DFT results

When intermetallic V2RhIr in No. 65 is calculated with r2SCAN (remark: metallic, and in good metals electrons carry most of the heat), the B/G is 2.09, the vl is 5.84 km/s, the transverse wave speed cT is 3.16 km/s, the Debye sound velocity vD is 3.53 km/s, the ΘD is 440 K and the κph,min is 1.2 W/m·K.
When RuPd4Zn5 in Pmmm is calculated with r2SCAN (remark: metallic, and in good metals electrons carry most of the heat), the B/G is 2.82, the vl is 4.91 km/s, the transverse wave speed cT is 2.41 km/s, the Debye sound velocity vD is 2.71 km/s, the ΘD is 336 K and the κph,min is 0.94 W/m·K.
When the hafnium zirconium nitride Hf2ZrN in No. 52 is calculated with r2SCAN (remark: metallic, and in good metals electrons carry most of the heat), the B/G is 1.55, the vl is 5.02 km/s, the transverse wave speed cT is 2.96 km/s, the Debye sound velocity vD is 3.28 km/s, the ΘD is 374 K and the κph,min is 0.90 W/m·K.
We ran r²SCAN+U on ZnFe2F6 in P42/mnm and found that its B/G is 3.20, its vl is 5.99 km/s, its transverse wave speed cT is 2.81 km/s, its Debye sound velocity vD is 3.17 km/s, its ΘD is 412 K and its κph,min is 1.2 W/m·K.
When intermetallic MnRuIr2 in No. 123 is calculated with r2SCAN (remark: metallic, and in good metals electrons carry most of the heat), the B/G is 1.60, the vl is 5.45 km/s, the transverse wave speed cT is 3.18 km/s, the Debye sound velocity vD is 3.53 km/s, the ΘD is 438 K and the κph,min is 1.1 W/m·K.
When intermetallic Sc9HfAl2 in No. 123 is calculated with r2SCAN (remark: metallic, and in good metals electrons carry most of the heat), the B/G is 1.71, the vl is 5.45 km/s, the transverse wave speed cT is 3.13 km/s, the Debye sound velocity vD is 3.47 km/s, the ΘD is 366 K and the κph,min is 0.82 W/m·K.
We ran r2SCAN on the niobium cobalt arsenide Nb6CoAs2 in No. 189 (remark: metallic, and in good metals electrons carry most of the heat) and found that its B/G is 2.47, its vl is 5.98 km/s, its transverse wave speed cT is 3.07 km/s, its Debye sound velocity vD is 3.43 km/s, its ΘD is 401 K and its κph,min is 1.0 W/m·K.
When perovskite-type TbRh3B is calculated with r2SCAN (remark: metallic, and in good metals electrons carry most of the heat), the B/G is 2.11, the vl is 5.41 km/s, the transverse wave speed cT is 2.91 km/s, the Debye sound velocity vD is 3.25 km/s, the ΘD is 397 K and the κph,min is 1.0 W/m·K.
When intermetallic CaSc2Cu3 in No. 123 is calculated with r2SCAN (remark: metallic, and in good metals electrons carry most of the heat), the B/G is 2.23, the vl is 4.87 km/s, the transverse wave speed cT is 2.58 km/s, the Debye sound velocity vD is 2.89 km/s, the ΘD is 325 K and the κph,min is 0.80 W/m·K.
We ran r²SCAN+rVV10 on the cesium silver iodide CsAg2I3 in No. 62 and found that its B/G is 2.38, its vl is 2.06 km/s, its transverse wave speed cT is 1.07 km/s, its Debye sound velocity vD is 1.20 km/s, its ΘD is 106 K and its κph,min is 0.21 W/m·K.
We ran r2SCAN on intermetallic ZrPd3In2 in No. 164 (remark: metallic, and in good metals electrons carry most of the heat) and found that its B/G is 4.17, its vl is 4.35 km/s, its transverse wave speed cT is 1.85 km/s, its Debye sound velocity vD is 2.10 km/s, its ΘD is 239 K and its κph,min is 0.66 W/m·K.
We ran r2SCAN on the scandium gallium aluminum carbide Sc2GaAlC in No. 123 (remark: metallic, and in good metals electrons carry most of the heat) and found that its B/G is 1.23, its vl is 7.67 km/s, its transverse wave speed cT is 4.79 km/s, its Debye sound velocity vD is 5.28 km/s, its ΘD is 624 K and its κph,min is 1.5 W/m·K.
When intermetallic MgRh5Ga4 in No. 123 is calculated with r2SCAN (remark: metallic, and in good metals electrons carry most of the heat), the B/G is 2.09, the vl is 5.57 km/s, the transverse wave speed cT is 3.01 km/s, the Debye sound velocity vD is 3.36 km/s, the ΘD is 417 K and the κph,min is 1.1 W/m·K.
When the copper fluoride CuF3 in No. 167 is calculated with r2SCAN, the B/G is 1.06, the vl is 4.99 km/s, the transverse wave speed cT is 3.23 km/s, the Debye sound velocity vD is 3.54 km/s, the ΘD is 473 K and the κph,min is 1.3 W/m·K.
We ran r²SCAN+rVV10 on intermetallic Ba2YAg3Bi4 in No. 115 (remark: metallic, and in good metals electrons carry most of the heat) and found that its B/G is 2.74, its vl is 2.89 km/s, its transverse wave speed cT is 1.43 km/s, its Debye sound velocity vD is 1.61 km/s, its ΘD is 153 K and its κph,min is 0.33 W/m·K.
We ran r2SCAN on Cd1 F1 Na2 O4 P1 in No. 62 and found that its B/G is 1.98, its vl is 5.64 km/s, its transverse wave speed cT is 3.10 km/s, its Debye sound velocity vD is 3.46 km/s, its ΘD is 443 K and its κph,min is 1.2 W/m·K.